## Ti2Au3 in Cmcm
BEEF-vdW results
mean density of states in a window of roughly ±0.2 eV centred on E$_{F}$: 0.656 states/eV per atom
spin polarization near E$_{F}$: 27.54 %
highest spin moment of any atom: 0.669 μB